Calculated properties

1. BiGa$_4$As$_3$ [Amm2, No. 38]: r²SCAN+rVV10 thermal pressure slope ∂P$_{th}$/∂T along a at room temperature 1.2 MPa/K, b-axis thermal pressure coefficient at room temperature 1.3 MPa/K, c-axis thermal pressure coefficient at room temperature 1.3 MPa/K
2. CdCaGe [P$\bar{6}$2m, No. 189]: r²SCAN thermal pressure slope ∂P$_{th}$/∂T along a at room temperature 2.9 MPa/K, b-axis thermal pressure coefficient at room temperature 2.9 MPa/K, c-axis thermal pressure coefficient at room temperature 2.9 MPa/K
3. Ta5N6 [P63/mcm]: r²SCAN thermal pressure slope ∂P$_{th}$/∂T along a at room temperature 5.2 MPa/K, b-axis thermal pressure coefficient at room temperature 5.2 MPa/K, c-axis thermal pressure coefficient at room temperature 5.0 MPa/K
4. Mn$_6$HfGe$_6$ [P6/mmm, No. 191]: r²SCAN thermal pressure slope ∂P$_{th}$/∂T along a at room temperature 5.3 MPa/K, b-axis thermal pressure coefficient at room temperature 5.3 MPa/K, c-axis thermal pressure coefficient at room temperature 4.6 MPa/K
5. hexagonal TiB$_2$: r²SCAN thermal pressure slope ∂P$_{th}$/∂T along a at room temperature 3.5 MPa/K, b-axis thermal pressure coefficient at room temperature 3.5 MPa/K, c-axis thermal pressure coefficient at room temperature 4.1 MPa/K
6. NiHoC$_2$ [Amm2, No. 38]: r²SCAN thermal pressure slope ∂P$_{th}$/∂T along a at room temperature 3.5 MPa/K, b-axis thermal pressure coefficient at room temperature 3.4 MPa/K, c-axis thermal pressure coefficient at room temperature 4.6 MPa/K
7. ordered Zr$_{0.5}$Ti$_{0.5}$N [P4/mmm, No. 123]: r²SCAN thermal pressure slope ∂P$_{th}$/∂T along a at room temperature 6.8 MPa/K, b-axis thermal pressure coefficient at room temperature 6.8 MPa/K, c-axis thermal pressure coefficient at room temperature 6.2 MPa/K
8. 1T-PtTe$_2$: r²SCAN+rVV10 thermal pressure slope ∂P$_{th}$/∂T along a at room temperature 2.0 MPa/K, b-axis thermal pressure coefficient at room temperature 2.0 MPa/K, c-axis thermal pressure coefficient at room temperature 1.5 MPa/K
9. ZnZr$_5$Sb$_3$ [P6$_3$/mcm, No. 193]: r²SCAN thermal pressure slope ∂P$_{th}$/∂T along a at room temperature 3.2 MPa/K, b-axis thermal pressure coefficient at room temperature 3.2 MPa/K, c-axis thermal pressure coefficient at room temperature 3.5 MPa/K
10. V$_2$MgO$_4$ [I4$_1$/a, No. 88]: r²SCAN+U thermal pressure slope ∂P$_{th}$/∂T along a at room temperature 2.5 MPa/K, b-axis thermal pressure coefficient at room temperature 2.5 MPa/K, c-axis thermal pressure coefficient at room temperature 3.0 MPa/K
11. stannite SnCdCu$_2$S$_4$ [I$\bar{4}$2m, No. 121]: r²SCAN thermal pressure slope ∂P$_{th}$/∂T along a at room temperature 2.1 MPa/K, b-axis thermal pressure coefficient at room temperature 2.1 MPa/K, c-axis thermal pressure coefficient at room temperature 1.9 MPa/K
12. Al4CO4 [Cmc21]: r²SCAN thermal pressure slope ∂P$_{th}$/∂T along a at room temperature 1.1 MPa/K, b-axis thermal pressure coefficient at room temperature 0.59 MPa/K, c-axis thermal pressure coefficient at room temperature 0.77 MPa/K
13. CuO [P42/mmc]: r²SCAN thermal pressure slope ∂P$_{th}$/∂T along a at room temperature 2.5 MPa/K, b-axis thermal pressure coefficient at room temperature 2.5 MPa/K, c-axis thermal pressure coefficient at room temperature 3.1 MPa/K
14. PtMg$_2$ [I4/mcm, No. 140]: r²SCAN thermal pressure slope ∂P$_{th}$/∂T along a at room temperature 2.8 MPa/K, b-axis thermal pressure coefficient at room temperature 2.8 MPa/K, c-axis thermal pressure coefficient at room temperature 2.5 MPa/K
15. Al$_3$Zr$_5$C [P6$_3$/mcm, No. 193]: r²SCAN thermal pressure slope ∂P$_{th}$/∂T along a at room temperature 2.0 MPa/K, b-axis thermal pressure coefficient at room temperature 2.0 MPa/K, c-axis thermal pressure coefficient at room temperature 2.4 MPa/K
16. CuAu-ordered Ga$_{0.5}$Al$_{0.5}$N [P$\bar{4}$m2, No. 115]: r²SCAN thermal pressure slope ∂P$_{th}$/∂T along a at room temperature 2.0 MPa/K, b-axis thermal pressure coefficient at room temperature 2.0 MPa/K, c-axis thermal pressure coefficient at room temperature 2.0 MPa/K
17. TiO [P-62m]: r²SCAN+U thermal pressure slope ∂P$_{th}$/∂T along a at room temperature 4.5 MPa/K, b-axis thermal pressure coefficient at room temperature 4.5 MPa/K, c-axis thermal pressure coefficient at room temperature 5.6 MPa/K
18. Ga-I: r²SCAN thermal pressure slope ∂P$_{th}$/∂T along a at room temperature 3.9 MPa/K, b-axis thermal pressure coefficient at room temperature 3.1 MPa/K, c-axis thermal pressure coefficient at room temperature 3.0 MPa/K
19. RhYSr$_3$O$_6$ [R$\bar{3}$c, No. 167]: r²SCAN thermal pressure slope ∂P$_{th}$/∂T along a at room temperature 3.9 MPa/K, b-axis thermal pressure coefficient at room temperature 3.9 MPa/K, c-axis thermal pressure coefficient at room temperature 3.6 MPa/K
20. Ba$_3$Si$_4$ [P4$_2$/mnm, No. 136]: r²SCAN thermal pressure slope ∂P$_{th}$/∂T along a at room temperature 1.4 MPa/K, b-axis thermal pressure coefficient at room temperature 1.4 MPa/K, c-axis thermal pressure coefficient at room temperature 1.1 MPa/K
21. AlTa$_2$C MAX phase [P6$_3$/mmc, No. 194]: r²SCAN thermal pressure slope ∂P$_{th}$/∂T along a at room temperature 3.7 MPa/K, b-axis thermal pressure coefficient at room temperature 3.7 MPa/K, c-axis thermal pressure coefficient at room temperature 3.6 MPa/K
22. ordered Ge$_{0.25}$Si$_{0.75}$ [P$\bar{4}$m2, No. 115]: r²SCAN thermal pressure slope ∂P$_{th}$/∂T along a at room temperature 0.98 MPa/K, b-axis thermal pressure coefficient at room temperature 0.98 MPa/K, c-axis thermal pressure coefficient at room temperature 0.98 MPa/K
23. columbite-type Nb$_2$CaO$_6$: r²SCAN thermal pressure slope ∂P$_{th}$/∂T along a at room temperature 2.6 MPa/K, b-axis thermal pressure coefficient at room temperature 2.4 MPa/K, c-axis thermal pressure coefficient at room temperature 2.8 MPa/K
24. IrLu$_6$O$_{12}$ [R$\bar{3}$, No. 148]: r²SCAN thermal pressure slope ∂P$_{th}$/∂T along a at room temperature 3.8 MPa/K, b-axis thermal pressure coefficient at room temperature 3.8 MPa/K, c-axis thermal pressure coefficient at room temperature 3.7 MPa/K